Calculations on a Ga vacancy near the interface of pseudomorphic Al0.25Ga0.75N on GaN(0001) (3.6 Å into the GaN from interface 1, the Ga face, (0001), of GaN against Al0.25Ga0.75N, at a site bonded to 4 N) with HSE (remark: one site in one model; this method missed its lab check) yield an isotropic part of the 14N hyperfine tensor at the atom with the largest spin, charge state -2 of 38.3 MHz.
Calculations on nitrogen substituting for oxygen near the interface of amorphous HfO2 on amorphous InGaZn4O7 (z = 2.8 Å into a-HfO2 (z = 0 at interface 2), bonding neighbors: 3 Hf, 1 Zn) with HSE (remark: one site in one model; this method missed its lab check) yield an isotropic part of the 14N hyperfine tensor at the atom with the largest spin, charge state +2 of 30.6 MHz.
Calculations on a vacant O site with NH introduced, near the interface of amorphous HfO2 on amorphous In2O3 (5.4 Å from interface 1 on the amorphous HfO2 side) with HSE (remark: one site in one model; the passivant doesn't stay bonded at the defect; its depth differs with its charge; this method missed its lab check) yield an isotropic part of the 14N hyperfine tensor at the atom with the largest spin, charge state +4 of 23.0 MHz.
With HSE, we obtain for nitrogen on oxygen's site with extra hydrogen near the interface of amorphous SiO2 on amorphous InGaZnO4, model 2 (3.5 Å from interface 2 on the amorphous InGaZnO4 side) (remark: one site in one model; the passivant doesn't stay bonded at the defect; its depth differs with its charge; this method missed its lab check) an isotropic part of the 14N hyperfine tensor at the atom with the largest spin, charge state +5 of 50.7 MHz.